compound	system	functional	remark	C11 [GPa]	C22 [GPa]	C33 [GPa]	C23 [GPa]	C13 [GPa]	C12 [GPa]
Al–Y co-doped polar o-phase ZrO2 (Pca2_1) with Al on 6.25% and Y on 6.25% of cation sites, compensated by vacancies on 3.12% of O sites	zero stress, single Zr28Al2Y2O62 SQS, single domain, axis 1 ∥ long axis, axis 3 ∥ P (fluorite reference)	DFT-r2SCAN	not checked against measurements; a more distorted form of the stress-free polar phase is lower	284	359	345	121	91	120